DFT results

Crystal & Space group & System & Functional & Result \\
\hline
tetragonal In$_2$AlSb$_3$ & I$\bar{4}$m2 & - & GW (G₀W₀@r2SCAN) & computed energy gap 0.97 eV \\
monoclinic Ta$_4$Nb$_2$Sn$_3$C$_3$ & C2/c & - & r2SCAN meta-GGA & N(E$_F$) 0.36 per eV per atom \\
monoclinic EuLu$_2$Po$_4$ & P2/m & - & r2SCAN+rVV10 & shortest Lu–Po distance 3.04 Å; shortest Eu–Po distance 3.24 Å \\
trigonal BaInMoF$_6$ & P$\bar{3}$ & - & r2SCAN+U & average volume of barium atoms by Bader partitioning 25.1 Å^3; average volume of indium atoms by Bader partitioning 28.9 Å^3; average volume of molybdenum atoms by Bader partitioning 13.6 Å^3; average volume of fluorine atoms by Bader partitioning 15.3 Å^3 \\
C32H28N2O6S2 & P-1 & - & r2SCAN+rVV10 & per-atom electron population of the occupied C(2p) states 2.7; carbon 2p band centre (filled states only, valence band top at zero) -5.57 eV; per-atom electron population of the occupied H(1s) states 0.7; hydrogen 1s band centre (filled states only, valence band top at zero) -5.99 eV; per-atom electron population of the occupied O(2p) states 4.4; oxygen 2p band centre (filled states only, valence band top at zero) -4.68 eV \\
trirutile iron tellurate & - & - & r2SCAN+U & pressure derivative of the band gap 18.8 meV/GPa; computed change in band gap per unit volumetric strain -3.77 eV; computed derivative of the smallest direct gap with respect to ln V -2.89 eV; relative change in magnetic moment per unit volumetric strain, (dM/M)/(dV/V) 0.09; B 201 GPa \\
cubic Au$_3$HfTe$_4$ & P$\bar{4}$3m & - & r2SCAN+rVV10 & ε′(633 nm) 12; ε″(633 nm) 2.1 \\
rhombohedral Cs$_3$Rb$_3$VI$_8$ & R$\bar{3}$m & - & r2SCAN+U+rVV10 & per-atom electron population of the occupied I(5p) states 5.7; iodine 5p band centre (filled states only, valence band top at zero) -1.56 eV \\
monoclinic Pt$_8$Cu$_2$Au & C2/m & - & r2SCAN meta-GGA & reflectivity (450 nm) 68 %; reflectivity (550 nm) 72 %; reflectivity (633 nm) 74 %; reflectivity (650 nm) 75 % \\
hexagonal ZrFe$_4$B & P6/mmm & - & r2SCAN meta-GGA & per-atom electron population of the occupied Zr(4d) states 3.0; Zr 4d-band center vs. E$_F$ (occupied states) -2.61 eV; per-atom electron population of the occupied Fe(3d) states 6.8; Fe 3d-band center vs. E$_F$ (occupied states) -2.72 eV; per-atom electron population of the occupied B(2p) states 2.8; B 2p-band center vs. E$_F$ (occupied states) -4.24 eV \\
hexagonal Zr$_5$SiBi$_3$ & P6$_3$/mcm & - & r2SCAN meta-GGA & hyperbolic bandwidth 0.00 eV; average interband contribution to Im(ε) in the 800–2500 nm range 44 \\
monoclinic Li$_2$W(PO$_4$)$_2$ & P2$_1$/c & - & r2SCAN+U & site-resolved magnetic moment (W) 0.99 μB \\
tetragonal BaIrSn$_5$ & P4/mmm & - & r2SCAN meta-GGA & resistivity–mean free path product along the worst axis 33.8 ×10⁻¹⁶ Ω m² \\
rhombohedral Sb$_8$Se$_3$ & R$\bar{3}$m & Sb-121 Mossbauer data & r2SCAN+rVV10 & average isomer shift relative to InSb -3.80 mm/s \\
orthorhombic rubidium dysprosium sulfate (RbDy(SO$_4$)$_2$) & Pnna & - & r2SCAN meta-GGA & shortest S–O distance 1.48 Å; shortest Dy–O distance 2.33 Å; shortest Rb–O distance 3.01 Å \\
monoclinic LaAcCuS$_4$ & P2$_1$/m & - & r2SCAN meta-GGA & average Bader charge of La 1.91 e; average Bader charge of Cu 0.48 e; average Bader charge of Ac 2.09 e; average Bader charge of S -1.12 e \\